Computed values

formula  space group  case  theory  remark  result
the gas-phase dissociative ionization e⁻ + SiHF2Cl → SiHFCl⁺ + F + 2 e⁻  -  -  CCSD(T)//ωB97X-D3(BJ)  not checked against measurements  thermodynamic energy threshold E<sub>thr</sub> at 0 K 14.89 eV
GaH<sub>2</sub>(C<sub>2</sub>H<sub>4</sub>) + H channel of gas-phase GaH<sub>3</sub>(C<sub>2</sub>H<sub>4</sub>) dissociation  -  -  r2SCAN-D4//ωB97X-D3(BJ)  not checked against measurements  bond strength (BDE, 0 K) 2.77 eV
amorphous mixed oxide of indium, gallium and zinc in the atomic proportions 5:1:3  -  O atom (bonded to 1 In, 1 Ga and 1 Zn; 4.00 Å from the defect) at interstitial H (charge +1; as a hydroxyl; nearest metals In at 2.6 Å, Zn at 2.6 Å, In at 2.6 Å, In at 2.6 Å and In at 2.7 Å)  DFT (r2SCAN)  such values missed their lab check; a learned potential made the glass  ¹⁷O C_Q 5.51 MHz; electric field gradient asymmetry parameter 0.85
manganese at a Σ7 (321)[-111] symmetrical tilt grain boundary in face-centered cubic iridium  -  substituting for Ir, 3.62 solute atoms per nm²  DFT (LDA)  -  magnetic moment of the Mn solute 2.52 μB
4H-SiC  P6<sub>3</sub>mc, no. 186  substitutional beryllium impurity at the carbon site (Be<sub>C</sub>), on the quasi-cubic site of C, net spin 0 μB at charge +4 and 1 μB at charge +3  hybrid DFT (HSE06)  it has rearranged away from the named sites; an unsure charge correction; such values missed their lab check  Franck–Condon relaxation energy in charge state +4 after a vertical transition from charge state +3 0.57 eV; Huang–Rhys factor S for relaxation in charge state +4 from the geometry of charge state +3 12; accepting-mode phonon energy ħΩ for charge state +4, along the +4/+3 configuration coordinate 42 meV; Franck–Condon relaxation energy in charge state +3 after a vertical transition from charge state +4 0.50 eV; Huang–Rhys factor S for relaxation in charge state +3 from the geometry of charge state +4 11; accepting-mode phonon energy ħΩ for charge state +3, along the +4/+3 configuration coordinate 42 meV
aqueous conversion of [Ni(C2H5O7P2)(H2O)4]⁻ (octahedral, triplet, ligand bound by 2 phosphoryl O, protonated at alcohol O and phosphoryl O) to [Ni(C2H5O7P2)(H2O)3]⁻ (octahedral, triplet, ligand bound by 3 phosphoryl O, protonated at alcohol O and phosphoryl O)  -  balanced by liquid water; ligand, in any protonation state: 1-hydroxyethane-1,1-diphosphonate  PBE0-D3(BJ)/SMD//B3LYP-D4 with no outer waters  not checked against measurements  change in standard Gibbs free energy at 25 °C 5.9 kJ mol⁻¹
Rh_3 cluster on α-cristobalite SiO<sub>2</sub>(101) functionalized with Cl at 4.9 per nm²  -  lowest form found, unreacted with the surface  rev-vdW-DF2  the same calculation in r2SCAN+rVV10 missed its lab check; rests on an intact structure that is metastable against reacting with the surface; the heaped form may be barely stable, or a saddle  per-atom dissociation energy of the supported cluster into isolated adatoms 1.00 eV; reaction energy for cluster(N) → cluster(N−1) + isolated adatom, all adsorbed 1.88 eV; energy per atom relative to the bulk metal 3.46 eV; energy released per atom on forming the adsorbed cluster from free gas-phase atoms (positive if exothermic) 2.65 eV
reaction Sc(cyclo[C(CH2)CHCHCHCH])* → Sc* + cyclo[C(CH2)CHCHCHCH]* on Al/Sc-terminated Al3Sc(111) precovered with 12.1 N per nm²  -  1.16 nm² cell  harmonic transition-state theory on rev-vdW-DF2  this method missed its lab check on clean surfaces' barriers; the surface itself rearranges; the layer rearranges into a higher form than its reference, and a lower one may exist; the layer rearranges into a lower form than its reference; the layer has a lower arrangement that the search missed; counts from the reactant's rearranged layer; the top may be too high, as its layer is in a higher form than the reactant's; may include a further rebuilding of the surface  log10 of the reverse rate coefficient in s⁻¹ per surface site at 300 °C, for unit coverages of the reacting species -10.8
amorphous InGaZnO4 (cooled at 270 K/ps)  -  O atom (bonded to 1 In, 1 Ga and 1 Zn at 1.86 to 2.04 Å), defect-free, quenched sample 5  LAK on r2SCAN geometries  such values missed their lab check; a learned potential made the glass  ¹⁷O C_Q 4.10 MHz
free-standing (100) slab of nonpolar orthorhombic (Pbcn) HfO<sub>2</sub> with 2 cation layers  -  indexed on a 4.9 × 5.7 × 5.2 Å cell, bare  r2SCAN+rVV10  this method missed its lab check; the film left that phase as it relaxed, and what it became depends on the search  interlayer relaxation between cation layers 1 and 2 relative to the bulk (numbered from the surface, averaged over both faces) 9.0 %
amorphous mixed oxide of indium, gallium and zinc in the atomic proportions 2:1:1  -  O atom (bonded to 3 In at 2.01 to 2.12 Å), defect-free, quenched sample 1  r2SCAN with semicore states  such values missed their lab check; a learned potential made the glass  ¹⁷O C_Q 4.99 MHz
Mo substituting for one Si atom in the outermost atomic layer of Si-terminated Mo<sub>3</sub>Si(110)  -  -  r2SCAN+rVV10 on rescaled rev-vdW-DF2 geometries  the same calculation in rev-vdW-DF2 missed its lab check on pure metals  E<sub>f</sub>(Mo_Si) with respect to solid Mo and Si 2.93 eV; energy of the impurity at this site relative to the same kind of site 3.2 Å deep (negative means more stable here) 0.60 eV
vacuum-separated Hf<sub>0.5</sub>Zr<sub>0.5</sub>O<sub>2</sub> (-101) slab containing 6 cation layers and constructed from the monoclinic structure (space group P21/c)  -  Hf and Zr in alternate planes, bare  r2SCAN+rVV10  not checked against measurements  layer-resolved ECoN averaged over both slab faces, cation layer 1 from the surface 4.8; layer-resolved ECoN averaged over both slab faces, cation layer 2 from the surface 6.8; layer-resolved ECoN averaged over both slab faces, cation layer 3 from the surface 7.0
amorphous Si<sub>40</sub>C<sub>44</sub>H<sub>60</sub> (SiC:H, [H] = 42 at.%)  -  reaction Si-H + NH3 → Si-NH2 + H2 of one molecule with one Si-H bond, at one 1.48 Å bond picked as typical, with the attacked Si bonded to 1 H, 1 C and 2 Si, and the leaving H to 1 Si, in the product  r2SCAN+rVV10  the glass is a bond-switching model  separation between the Si under attack and the incoming molecule's N 1.74 Å
(001)-oriented monoclinic HfO<sub>2</sub> between two (111)-oriented TiN electrodes  -  O atom (bonded to 4 Hf at 2.09 to 2.24 Å; 4.1 Å into the monoclinic HfO2(001) from the electrode's outer plane) in a stack  LAK ΔSCF on r2SCAN geometries  atoms' shifts narrowly missed their lab check; one small model of the interface; the shift's zero is unsure by a few tenths of an eV  oxygen 1s binding energy minus its average over the monoclinic HfO<sub>2</sub>(001) region 3 to 5.5 Å away from the metal 0.33 eV
AlN (wurtzite, P6_3mc)  -  (0001) film at +3% biaxial strain, lowest unconstrained path found for polarization reversal in 48 formula units  HSE06 on r2SCAN+rVV10 geometries  -  theoretical VBM–CBM gap (at the transition state) 4.7 eV